DFT results

With r²SCAN, we obtain for a Ga-on-Zr substitution (Ga_Zr) in Co₂Si₂Zr (I4/mmm) (sublattice concentration 1/5) a substitution energy of 4.33 eV.